Calculated properties

[HSE06] Sm₂HfS₅ (space group #62) (remark: 4f levels left out): calculated E_g = 1.86 eV
[r2SCAN] CaAu₂Sb (space group #47): unscreened plasma energy of the conduction electrons = 5.06 eV, minimum unscreened plasma energy over polarizations = 3.04 eV, lowest plasmon excitation energy = 1.97 eV, energy width of the transparent range above the plasmon = 0.00 eV, total solar absorptance of an opaque surface = 41 %, T_lum (film thickness 10 nm) = 28 %
[r2SCAN shifted to the HSE06 gap + SOC] Cs₂PbF₄ (space group #139): ordinary refractive index at 589 nm = 1.68, n (E ∥ c, λ = 589 nm) = 1.66
[HSE06] K3FeAs2O6 (space group P-3m1): largest absolute integrated magnetization in any Fe atomic sphere = 4.09 μB
[r2SCAN] Ti₃Fe₈Sn (space group #160): net magnetic moment μ = 1.28 Bohr magnetons per atom
[r2SCAN+rVV10] Fe(C₃H₆O)₂(SCN)₂ (space group #2): on-site magnetic moment m_Fe = 3.37 μB
[r2SCAN+U] nickel gallate (NiGa₂O₄) (space group #160): m_n* parallel to the (001) plane = 0.29 m_0, electron effective mass along the c axis = 0.26 m_0
[r2SCAN+rVV10] RbLuFeS₃ (space group #11): net magnetic moment μ = 0.00 Bohr magnetons per atom
[r2SCAN] La₂Ir₄ZnAs₃ (space group #115): Bader volume averaged over La sites = 20.0 Å^3, Bader volume averaged over Ir sites = 20.9 Å^3, Bader volume averaged over Zn sites = 12.2 Å^3, Bader volume averaged over As sites = 16.3 Å^3
[HSE06] C11H15NO3 (space group P-1): calculated E_g^dir = 4.35 eV, calculated E_g (with SOC) = 4.29 eV
[r2SCAN] La2Ni3PdGa2 (space group P3m1): bulk elastic modulus = 90 GPa
[r2SCAN] Ti₆Rh₂N (space group #14): ε_2^inter(3 eV) = 18, ε_2^inter(5 eV) = 8.3
[r2SCAN] CaRh₄Sb₂ (space group #136): average Ca Bader charge = 1.42 e, average Rh Bader charge = -0.43 e, average Sb Bader charge = 0.16 e
[r2SCAN+rVV10] C₂₈H₂₈CoN₂O₁₂ (space group #2): average N Bader charge = -1.35 e, average H Bader charge = 0.26 e, average Co Bader charge = 1.45 e, average C Bader charge = 0.33 e, average O Bader charge = -1.26 e
[r2SCAN] BaCd₂ (space group #74): reflectivity (450 nm) = 52 %, reflectivity (550 nm) = 59 %, reflectivity (633 nm) = 61 %, reflectivity (650 nm) = 60 %
[HSE06] pyrochlore thulium stannate (remark: 4f levels left out): calculated E_g^dir = 4.50 eV, calculated E_g (with SOC) = 4.48 eV, calculated min. direct gap (incl. SOC) = 4.48 eV
[r2SCAN] MnAlPa2O8 (space group C2/m): net magnetic moment μ = 0.00 Bohr magnetons per atom
[r2SCAN+rVV10] NaAg₂Br₄ (space group #74): Bader volume averaged over Na sites = 9.0 Å^3, Bader volume averaged over Ag sites = 18.9 Å^3, Bader volume averaged over Br sites = 32.5 Å^3
[r2SCAN] Sr₂Pt₄ZnAs₃ (space group #115): ρ = 10.5 g/cm³
[r2SCAN+rVV10] Cs₂Na₂TiTe₄ (space group #21): Bader volume averaged over Cs sites = 44.1 Å^3, Bader volume averaged over Na sites = 10.5 Å^3, Bader volume averaged over Ti sites = 12.7 Å^3, Bader volume averaged over Te sites = 60.3 Å^3
[r2SCAN] Pd₂PtAgB (space group #123) (remark: metallic, and in good metals electrons carry most of the heat): Pugh's ductility index (B/G) = 3.19, longitudinal wave velocity = 4.52 km/s, shear-wave speed c_s = 2.13 km/s, Debye velocity = 2.39 km/s, Debye temperature (Θ_D) = 292 K, minimum lattice thermal conductivity κ_min = 0.82 W/m·K
[r2SCAN] Ti₂NbC (space group #12): ε_2^inter(3 eV) = 18, ε_2^inter(5 eV) = 10
[r2SCAN] CeScSi (space group #139): n(Si 3p) per atom summed over filled states = 3.2, Si 3p-band center vs. E_F (occupied states) = -1.92 eV
[r2SCAN] ScZrCu₂ (space group #63): volume = 17.2 Å^3/atom
[r2SCAN] Ba2NiZn4 (space group I4/mmm): ε_2^inter(3 eV) = 11, ε_2^inter(5 eV) = 3.8
[r2SCAN+rVV10] C₁₇H₁₅BrO (space group #4): energy above the hull (EAH) = 177 meV atom⁻¹, cohesive energy (E_coh) = 5.07 eV per atom, ρ = 1.53 g/cm³
[r2SCAN] Eu₂Mg₁₇ (space group #194): volume = 25.1 Å^3/atom
[r2SCAN+rVV10] Ba₂TiTe₄ (space group #11): shortest Ti–Te bond length = 2.58 angstrom, shortest Ba–Te bond length = 3.48 angstrom
[r2SCAN] Sr₃In₂GeSi (space group #44): calculated E_g = 0.00 eV
[r2SCAN] Ce₃Pd₄Si₄ (space group #71): formation energy = -0.95 eV per atom
[r2SCAN+U+rVV10] C₁₂H₁₆I₃KMnO₁₅ (space group #1): electron effective mass m_n* (density of states) = 11 m_0, effective DOS N_c (T = 300 K) = 9.5e+20 cm^-3, energy of the next same-spin conduction band above the lowest conduction band = 1.47 eV, energy of the opposite-spin conduction band minimum above the CBM = 0.00 eV, hole effective mass = 1.8 m_0, hole DOS effective mass = 4.0 m_0
[r2SCAN+rVV10] K₅Na₃Br₈ (space group #166): average K Bader charge = 0.83 e, average Na Bader charge = 0.88 e, average Br Bader charge = -0.85 e